Calculated properties

- AgRa₆S₅ in Cmcm: r²SCAN+rVV10 net moment 0.0 μB/atom
- O₄ScY₂ in Cmc2₁: r2SCAN energy of formation -3.6 eV/atom
- Ca₅O₁₀V₂ in P2₁/c, (101̄)-oriented surface: r²SCAN+U surface energy 0.7 J/m2
- CsCl-type MnNi, (211)-oriented surface: r2SCAN surface energy 2.3 J/m2
- Ir2Cd3 in P4132: r2SCAN energy of formation 0.1 eV/atom
- IrK₇LaO₂₄Ta₇ in F222: r2SCAN volume 13 Å³/atom
- Ga₇InMg₃Te₁₆Zn in P4̄: r2SCAN theoretical band gap 1.6 eV
- AcNiC2 in P4/nmm, (110) surface, another cut, no spin: r2SCAN surface energy 0.7 J/m2
- B₃Nb₂ in Cmcm, (131)-oriented surface: r2SCAN surface energy 2.6 J/m2
- O₈PbSr₇ in Fm3̄m: HSE06 net moment 0.0 μB/atom
- tungsten phosphide in I4₁md, (110)-oriented surface: r2SCAN work function 4.7 eV
- Cu₃Li₃Ni₆Si₄ in F4̄3m: r2SCAN net moment 0.0 μB/atom
- Ga₅Rh₆Ta in Cmmm: r2SCAN density 11.33 g/cm³, energy above competing phases 43 meV/atom, cohesive energy 5.25 eV/atom, states at Fermi level 0.67 per eV per atom
- La₆O₆Se₃Te₂Zn₂ in I4̄m2: HSEsol theoretical band gap 2.3 eV
- BiLiNa₂O₄ in P4₂/mnm: an optimally tuned hybrid with spin-orbit coupling theoretical band gap 3.0 eV
- BO₅SiY in P2₁/c: HSE06 theoretical least direct gap 7.40 eV
- Cu2In2TeS3 in C2: HSE06 theoretical least direct gap 1.05 eV, theoretical band gap with spin-orbit coupling 0.99 eV
- Cu₃Zn₁₄Zr₃ in Im3̄: r2SCAN density 7.51 g/cm³, energy above competing phases 12 meV/atom, cohesive energy 2.70 eV/atom, states at Fermi level 0.25 per eV per atom
- CuLaMgS₃ in Cmcm: HSE06 theoretical least direct gap 2.26 eV
- Ac₂AlInO₆ in R3̄: r2SCAN density 8.84 g/cm³, energy above competing phases 29 meV/atom, cohesive energy 6.17 eV/atom
- L21 Co₂SiTi, double counting: fixed, kelvin: 600: r²SCAN+DMFT at 600 K with a fixed double counting, paramagnetic paramagnet's gap by DMFT 0.0 eV
- BaGeN₈Si₅ in Pmn2₁, B incorporated on the Si sublattice (BSi): r²SCAN, against HSE06's band edges defect's donor level, below the conduction-band bottom 3.45 eV, defect's acceptor level, above the valence-band top 1.63 eV, defect's deepest level, from the nearer band edge 1.63 eV
- Li7GaNb8O16 in P-3m1: r2SCAN density 5.79 g/cm³, energy above competing phases 95 meV/atom, cohesive energy 5.91 eV/atom
- arsenic triselenide in C2/m, (401)-oriented surface: r²SCAN+rVV10 surface energy 0.2 J/m2